[HSEsol] LaScGa2 (P4/mmm): electronic density of states near the Fermi level (within about 0.4 eV) = 0.455 states/eV per atom
[HSE06+D3(BJ)] TiSn3S6Te2 (P3m1), neutral S-site vacancy (V_{S}) (site 5 of 6), 36-atom cell: electronic density of states near the Fermi level (within about 0.4 eV) = 0.167 states/eV per atom